formula	case	method	remark	number of contacts per unit area between film N and electrode Ti atoms [per nm²]	minimum d(N–Ti) across the interface (film N, electrode Ti) [Å]	⟨d⟩ of N(film)–Ti(electrode) contacts [Å]	number of contacts per unit area between film Al and electrode Ti atoms [per nm²]	minimum d(Al–Ti) across the interface (film Al, electrode Ti) [Å]	⟨d⟩ of Al(film)–Ti(electrode) contacts [Å]
a shorted capacitor of wurtzite Al0.67Sc0.33N (0001) between Ti-ended TiN(111) electrodes	8 cation planes thick, ordered alloy with zigzag chains of the rarer cation, rock-salt TiN strained to fit the film, single domain, with In in place of all the outermost cations at its top interface, polarized toward the top interface, at the interface that the polarization points away from	r2SCAN+rVV10	not checked against measurements; the electrode is strained by up to 5.6%; an interface reacted	25.3	2.23	2.30	14.5	2.62	2.86